formula; symmetry; system; theory; calculated bandgap energy [eV]; experimental value
fcc Pt(311) slab; -; 9.5 Å thick layer; TM; 0.00; bulk Pt (Fm-3m): band gap = 0 eV (a metal, no gap)
rhombohedral LaAu₄AgGa₂(11-20) slab; R-3m; 11.1 Å thick layer; HSEsol; 0.00; -
hexagonal HfAgZn; P-6m2; -; hybrid DFT (HSE06); 0.00; -
tetragonal Hf₂CoN₂(001) slab; I4/mmm; 11.6 Å thick layer; DFT (PBEsol); 0.00; -
Ir5Pt; Cmmm; (010) surface, 11.6 Å film; HSEsol; 0.00; -
AuPd2InSn2; P-3m1; (10-10) surface, 15.9 Å film; hybrid DFT (HSE06); 0.00; -
hexagonal NbVIr₆; P-6m2; -; hybrid DFT (HSE06); 0.00; -
cubic PuGa₂; Fd-3m; -; TM; 0.00; -
HfTiSi4; Pmma; -; hybrid DFT (HSE06); 0.00; -
monoclinic BaSrCuSi₂O₇; P2₁; -; hybrid DFT (HSE06); 3.62; -
cubic HfTa; Pm-3m; -; HISS; 0.00; -
monoclinic Ru₄NiSi₅(100) slab; C2/m; 17.6 Å thick layer; HISS; 0.00; -
VW3Rh8; C2/m; -; SOGGA11; 0.00; -
HfPt2S6; R-3; sheet, 1 layer; HISS+SOC; 2.81; -
hexagonal V₄AuC₂S(11-20) slab; P-6m2; 6.0 Å thick layer; DFT (PBEsol); 0.00; -
hexagonal TiV₂(10-10) slab; P6₃/mmc; 4.3 Å thick layer; SOGGA; 0.00; -